{"compound": "Mn3Fe3Ge2", "space_group": "No. 187", "method": "LDA", "average DOS within approximately ±0.4 eV of the Fermi level [states/eV per atom]": 0.971, "spin polarization near EF [%]": -27.13, "largest atomic spin magnetic moment [Bohr magnetons]": 2.880}
{"compound": "(11-20)-oriented HfSnS2 surface", "space_group": "No. 166", "system": "13.9 Å film", "method": "TM", "average DOS within approximately ±0.2 eV of the Fermi level [states/eV per atom]": 0.485}